Computed values

Crystal & System & Method & Remark & Energy relative to F on the surface [eV] \\
\hline
interstitial F in the subsurface of Ni/Si-terminated NiSi(111) & axes b < a < c, the most weakly bound atom of an adsorbed layer of 10.4 F atoms/nm² (8 per cell), with the others left on the surface, most stable site 2.15 to 4.3 Å deep & r2SCAN+rVV10 on rescaled rev-vdW-DF2 geometries & the same calculation in rev-vdW-DF2 missed its lab check on pure metals; a host atom moved far off its site; reference state: metastable, as a structure with a displaced host atom lies lower & 2.62 \\
interstitial F atom beneath the θ-CuAl₂(001) surface with Al termination & least strongly bound atom of the F adlayer (5.5 nm⁻², 4 per cell), lowest-energy site at a depth of up to 2.15 Å, other adatoms remaining on the surface & r2SCAN+rVV10 on rescaled rev-vdW-DF2 geometries & the same calculation in rev-vdW-DF2 missed its lab check on pure metals & 1.31 \\
F at a subsurface interstitial site of Cu(111) & 9.9 F/nm² adlayer (5 per cell), weakest-bound atom placed in its most stable position 2.15 to 4.3 Å beneath the surface, all others adsorbed & rev-vdW-DF2 & this method missed its lab check on pure metals; a host atom moved far off its site; metastable, as a structure with a displaced host atom lies lower & 2.19 \\
interstitial F atom beneath the C54-TiSi₂(111) surface with Si termination & axes a < b < c, the most weakly bound atom of an adsorbed layer of 4.4 F atoms/nm² (3 per cell), with the others left on the surface, most stable site 2.15 to 4.3 Å deep & BEEF-vdW on rescaled rev-vdW-DF2 geometries & the same calculation in rev-vdW-DF2 missed its lab check on pure metals; the clean surface is partly reconstructed; reference state: metastable, as a structure with another adatom moved lies lower & 3.12 \\
interstitial F in the subsurface of Al/Sc-terminated Al₃Sc(111) & 4.6 F/nm² adlayer (4 per cell), weakest-bound atom placed in its most stable position 2.15 to 4.3 Å beneath the surface, all others adsorbed & rev-vdW-DF2 & this method missed its lab check on pure metals & 2.24 \\
interstitial F in the subsurface of Si-terminated CoSi₂(111) & 4.0 F/nm² adlayer (2 per cell), weakest-bound atom placed in its most stable position 2.58 to 5.16 Å beneath the surface, all others adsorbed & rev-vdW-DF2 & this method missed its lab check on pure metals; the thin clean slab is slightly more stable with its upper planes slid; a whole plane shifted sideways, so it may depend on the slab's size & 3.75 \\
interstitial F atom beneath the tetragonal MoSi₂(112) surface with Si termination & 4.8 F/nm² adlayer (4 per cell), weakest-bound atom placed in its most stable position 2.15 to 4.3 Å beneath the surface, all others adsorbed & rev-vdW-DF2 & this method missed its lab check on pure metals; metastable, as a structure with a displaced host atom lies lower & 5.47 \\
interstitial F in the subsurface of Al/Ni-terminated NiAl(110) & energetically most favourable site 2.15–4.3 Å into the slab, at 1.4 F atoms per square nanometre & RPBE on rescaled rev-vdW-DF2 geometries & the same calculation in rev-vdW-DF2 missed its lab check on pure metals; reference state: has an imaginary mode, so a lower structure may lie near & 3.67 \\
F at a subsurface interstitial site of Ru(0001) & 10.5 F/nm² adlayer (6 per cell), weakest-bound atom placed in its most stable position 2.15 to 4.3 Å beneath the surface, all others adsorbed & rev-vdW-DF2 & this method missed its lab check on pure metals & 5.84 \\
F at a subsurface interstitial site of Ir(111) & 5.2 F/nm² adlayer (3 per cell), weakest-bound atom placed in its most stable position 2.15 to 4.3 Å beneath the surface, all others adsorbed & BEEF-vdW on rescaled rev-vdW-DF2 geometries & the same calculation in rev-vdW-DF2 missed its lab check on pure metals; metastable, as a structure with a displaced host atom lies over 1 eV lower; reference state: metastable, as a structure with another adatom moved lies lower & 6.40 \\